Calculated properties

| Compound | Symmetry | Method | Result |
|---|---|---|---|
| CrAuF6 | R-3 | r2SCAN+U | atomic volume 12.5 Å³/atom |
| Al3Ga2La | C2/m | r²SCAN | C11 105 GPa; C12 68.6 GPa; C13 38.9 GPa; C22 108 GPa; C23 47.7 GPa; C33 151 GPa |